DFT results

We ran HSE06 on SnCN₂ (space group P6₃/mmc, no. 194) and found that its computed band gap is 0.41 eV.
When KGdTe2O8 (space group Cmcm) is calculated with r2SCAN, the mean atoms-in-molecules (AIM) charge on K is 0.87 e, the mean atoms-in-molecules (AIM) charge on Gd is 2.27 e, the mean atoms-in-molecules (AIM) charge on Te is 3.42 e and the mean atoms-in-molecules (AIM) charge on O is -1.25 e.
We ran r2SCAN on Sc₃Ta₃Ru₁₀B₄ (space group Amm2, no. 38) and found that its computed Eg (with SOC) is 0.00 eV.
We ran r2SCAN on Ni₂CuB (space group C2/m, no. 12) and found that its D(EF) is 0.40 per eV per atom.
We ran r2SCAN on La₂Ni₆ZnGe (space group C2/m, no. 12) and found that its unscreened Drude ħω_p is 2.47 eV, its lowest of the three principal unscreened plasma energies is 2.06 eV, its energy of the lowest-lying plasmon is 12.74 eV, its localized surface plasmon resonance quality factor −ε1/ε2 at 633 nm is 0.41, its αs (opaque sample) is 38 % and its luminous transmittance of a 10 nm thick film is 25 %.
We ran r2SCAN on NdB₄ (space group P4/mbm, no. 127) and found that its mean imaginary part of the interband dielectric function from 800 to 2500 nm is 31.
When Na₃Co(AsO₄)(CO₃) (space group P2₁, no. 4) is calculated with r2SCAN+U, the E above hull is 0.0 meV/atom and the density ρ is 3.45 g/cm3.
When K₄AgCu₃F₁₂ (space group Im-3m, no. 229) is calculated with r2SCAN, the average volume per atom is 13.9 Å³ per atom.
We ran r2SCAN on Y₂NiIn₃ (space group Pmm2, no. 25) and found that its D(EF) is 0.55 per eV per atom.
When PuC10O2N2H10Cl4 (space group P-1) is calculated with r2SCAN+rVV10, the hole effective mass mh* at 10° from [010] is 8.0 m_e, the mh* at 21° from [1−11] is 14 m_e and the hole effective mass at 12° from the normal to the bc plane is 24 m_e.
When YMgRu (space group P-62m, no. 189) is calculated with r2SCAN, the absorptive part of the interband relative permittivity at 0.5 eV is 59, the absorptive part of the interband relative permittivity at 0.75 eV is 52, the absorptive part of the interband relative permittivity at 1 eV is 64, the absorptive part of the interband relative permittivity at 1.25 eV is 40, the absorptive part of the interband relative permittivity at 1.5 eV is 30 and the absorptive part of the interband relative permittivity at 2 eV is 28.
We ran r2SCAN on PaRuZn₂ (space group P2₁/m, no. 11) and found that its 400–700 nm absorption cross section per volume of a sphere in water in the small-particle limit is 12 μm²/μm³ and its 700–1350 nm absorption cross section per volume of a sphere in water in the small-particle limit is 3.3 μm²/μm³.
We ran r2SCAN on Ca₃AuGa₃Ge₂ (space group P-62m, no. 189) and found that its orbital-resolved DOS at EF for Ca 3d (eV⁻¹ per Ca atom) is 0.11, its orbital-resolved DOS at EF for Au 5d (eV⁻¹ per Au atom) is 0.074, its orbital-resolved DOS at EF for Ga 4s (eV⁻¹ per Ga atom) is 0.078, its orbital-resolved DOS at EF for Ga 4p (eV⁻¹ per Ga atom) is 0.14, its orbital-resolved DOS at EF for Ge 4s (eV⁻¹ per Ge atom) is 0.033 and its orbital-resolved DOS at EF for Ge 4p (eV⁻¹ per Ge atom) is 0.16.
When K₃Ti₂Cl₉ (space group Cmc2₁, no. 36) is calculated with r2SCAN+U+rVV10, the a-axis electron effective mass is 2.2 m_e.
We ran r2SCAN on FeCu₄ZnAl₂ (space group P4/mmm, no. 123) and found that its minimum Cu–Al interatomic distance is 2.53 Å, its minimum Fe–Cu interatomic distance is 2.53 Å and its minimum Cu–Zn interatomic distance is 2.54 Å.
When BaPd3P2 (space group C2/m) is calculated with r2SCAN, the ρ × λ (worst axis) is 37.3 ×10⁻¹⁶ Ω m².
When erlichmanite (OsS₂) is calculated with r2SCAN shifted to the HSE06 gap + spin-orbit coupling, the zero-frequency electronic refractive index is 3.62, the high-frequency dielectric constant is 13.1, the n(589 nm) is 4.01, the E_onset (direct absorption, α = 1/μm) is 1.30 eV, the computed onset energy in excess of the band gap Eg is 0.60 eV and the E_onset (direct absorption, α = 10/μm) is 2.80 eV.
We ran r2SCAN+rVV10 on SrBi₃O₄I₃ (space group I4mm, no. 107) and found that its valence-band separation Ev1 − Ev2 is 0.39 eV.
When La₃Ga₅GeO₁₄ (space group P321, no. 150) is calculated with r2SCAN, the valence-band separation Ev1 − Ev2 is 0.00 eV.
When Fe₉Ga₇O₂₄ (space group P1, no. 1) is calculated with r2SCAN+U, the Pugh's ratio B/G is 2.56, the longitudinal wave speed cL is 7.33 km s⁻¹, the transverse sound velocity is 3.71 km s⁻¹, the average sound speed v_avg is 4.16 km s⁻¹, the characteristic Debye temperature Θ is 566 K and the theoretical minimum κL is 1.7 W/m·K.
When Nb₁₃Rh₃ (space group Amm2, no. 38) is calculated with r2SCAN, the L* (CIELAB colour) is 85, the redness (a*) is 0.00, the b* is 4 and the C* is 4.
We ran r2SCAN on CaMgAu6 (space group P4/mmm) and found that its 400–700 nm absorption cross section per volume of a sphere in water in the small-particle limit is 30 μm²/μm³ and its 700–1350 nm absorption cross section per volume of a sphere in water in the small-particle limit is 2.1 μm²/μm³.
We ran r2SCAN on Y₂Cu₂Sn (space group Cmmm, no. 65) and found that its orbital-resolved DOS at EF for Y 4d (eV⁻¹ per Y atom) is 1.18, its orbital-resolved DOS at EF for Cu 3d (eV⁻¹ per Cu atom) is 0.091, its orbital-resolved DOS at EF for Sn 5s (eV⁻¹ per Sn atom) is 0.036 and its orbital-resolved DOS at EF for Sn 5p (eV⁻¹ per Sn atom) is 0.38.
When Sr2CrNpO6 (space group P-1) is calculated with r2SCAN+U, the net magnetization is 0.00 μB/atom.